Calculated properties

crystal & system & functional & product-state bond length of the newly formed C–Si bond [Å] & product-state bond length of the newly formed Cl–Si bond [Å] \\
\hline
otherwise H-terminated 3C-SiC(001)-(2×1) surface & reaction CH3Cl(g) → CH3* + Cl* (dissociative adsorption) at the two atoms of one dimer (bare Si and bare Si), periodic surface cell, 1.52 nm² & r²SCAN+rVV10 & 1.88 & 2.08 \\